DFT results

compound & case & theory & remark & result \\
\hline
the gas-phase dissociative electron attachment e⁻ + SiF4(NH3) → SiF4⁻ + NH3 & - & CCSD(T)//ωB97X-D3(BJ) & not checked against measurements & minimum energy thermochemically required for the reaction at 0 K 0.77 eV \\
anatase polymorph of TiO$_{2}$ with 1 Pb and 2 Ta incorporated substitutionally at Ti sites for every 8 formula units & fully optimized lattice, most stable atomic arrangement found & DFT (PBEsol) & the same calculation in r2SCAN+rVV10 missed its lab check; these methods wrongly put other TiO2 phases below rutile & E − E$_{rutile}$ -122.5 meV per formula unit \\
borophosphosilicate glass with three B and two P to 14 Si (modelled as Si28B6P4O75) & one HCl molecule, at one cell's bottleneck, centred 1.49 Å from the nearest atom of the undisturbed glass, closest contact H to O 1.97 Å & transition-state theory on r2SCAN+rVV10 & not checked against measurements; the glass is a bond-switching model; for the intact gas, which may also react with the glass; the gas reacts beyond the saddle; uncertain by an order of magnitude or more; a real film may be far more permeable & decimal logarithm of the permeability P (mol m⁻¹ s⁻¹ Pa⁻¹) of that simulation cell in the dilute-gas limit at 200 °C -34.6; decimal logarithm of the permeability P (mol m⁻¹ s⁻¹ Pa⁻¹) of that simulation cell in the dilute-gas limit at 400 °C -28.8; decimal logarithm of the permeability P (mol m⁻¹ s⁻¹ Pa⁻¹) of that simulation cell in the dilute-gas limit at 900 °C -22.9 \\
m-HfO$_{2}$ & Si–C complex (SiHf–CO), ground-state configuration in each charge state & HSE06 hybrid DFT & not checked against measurements & relaxation volume of the defect with charge +3, electron chemical potential at the VBM 1.0 Å^3; relaxation volume in charge state +3 with the Fermi level at the conduction band minimum 1.2 Å^3 \\
extra La atom in organosilicate glass (SiCOH) with one methyl group to each Si & defect charge +1, E$_{F}$ at mid-gap, mean over cells (lowest-energy site in each) & r2SCAN+rVV10 on r2SCAN geometries & not checked against measurements; the glass is a bond-switching model & dissolution energy relative to bulk La -0.58 eV; E$_{sol}$ vs. isolated La atom -4.80 eV \\
complex formation equilibrium [Sc(H$_{2}$O)$_{7}$]³⁺ + C$_{2}$H$_{6}$O$_{7}$P$_{2}$²⁻ ⇄ [Sc(C$_{2}$H$_{6}$O$_{7}$P$_{2}$)(H$_{2}$O)$_{5}$]⁺ + 2 H$_{2}$O in aqueous medium & ligand, in any protonation state: 1-hydroxyethane-1,1-diphosphonate & LC-ωPBE-D3(BJ)/SMD//B3LYP-D4 with no outer waters & the same calculation in ωB97M-V/SMD missed its lab check; the method's mean absolute error on like measurements is 8.8 log units & log10 of the association constant at 25 °C 23.2 \\
fourth intermediate in the aqueous cleavage of the Si-N bond of Si(OH)-NH at a corner of the cage Si4(NH)6, whose other corners bear H (a cluster model of silicon nitride) by water (helped by H3PO4) & 3 further explicit waters, etchant at 1 mol/L, associative path; at this point: adduct & ωB97M-V/SMD//B3LYP-D4 & - & Si-N Wiberg bond order (bond to the leaving group) 0.38; IAO charge on the central Si atom 1.73 e; IAO charge on the leaving N -0.94 e \\
w-Al$_{0.67}$Sc$_{0.33}$N with Ca at 12.5% of the metal sites and charge-balancing vacancies at 4.17% of the N sites & zero pressure, single Al$_{26}$Sc$_{16}$Ca$_{6}$N$_{46}$ SQS realization, lowest switching path found with all atoms free to move independently, 48 f.u. & r2SCAN meta-GGA & not checked against measurements & energy barrier for polarization reversal 38.0 meV per formula unit \\
gaseous W(PF3)2⁺ & cation of: bis(trifluorophosphine)tungsten & ωB97M-V//ωB97X-D3(BJ) & a ground state's spin is unsure & spin multiplicity of the lowest electronic state 4 \\
interstitial H near the interface of SiO2 on Si0.75Ge0.25(001) strained to Si & 8.3 Å into the Si0.75Ge0.25 from interface 1, bonded to 1 Ge + 1 Si at charge +1, bonded to 1 Si at charge -1 & HSE06 hybrid DFT & one site in one model; a metastable level; this method missed its lab check & thermodynamic charge transition level ε(+1/0) referenced to the Si$_{0.75}$Ge$_{0.25}$ valence band maximum 0.66 eV; E$_{CBM}$(Si$_{0.75}$Ge$_{0.25}$) − ε(+1/0) 0.25 eV; (+1/0) charge transition level above the VBM of amorphous SiO$_{2}$ 4.38 eV; depth of the (+1/0) defect level below the conduction band edge of amorphous SiO$_{2}$ 3.10 eV; thermodynamic charge transition level ε(0/-1) referenced to the Si$_{0.75}$Ge$_{0.25}$ valence band maximum 0.25 eV; E$_{CBM}$(Si$_{0.75}$Ge$_{0.25}$) − ε(0/-1) 0.66 eV \\
amorphous InGaZnO4 (cooled at 270 K/ps) & Ga atom (bonded to 4 O; 3.75 Å from the defect) at an O vacancy (charge +2; the missing O was bonded to 1 Ga and 2 Zn; nearest metals Ga at 2.0 Å, Ga at 3.0 Å, Zn at 3.0 Å, Zn at 3.0 Å and Ga at 3.1 Å) & r2SCAN meta-GGA & such values missed their lab check; a learned potential made the glass; includes a lasting rearrangement of the glass; the sign means little, as η is near 1 & C_Q(⁷¹Ga) 13.9 MHz; asymmetry parameter η of the electric field gradient tensor 0.95 \\
amorphous SiO2 with 4.1 OH per nm² & band of the O-C stretch of CH3 bonded to O (mixed with the bend of OH bonded to Si; skeletal bend at Si bonded to C and three O; 2 modes per cell) at the reacting site after the step O-H* + Si(nPr)(OMe)3 → O-Si(nPr)(OMe)2* + MeOH, 1.5 nm² cell & r2SCAN+rVV10 & such values missed their lab check in r2SCAN+rVV10; one small patch, and a learned potential made the glass; the product may have lower forms & intensity-weighted band centre (harmonic) 1094 cm⁻¹ \\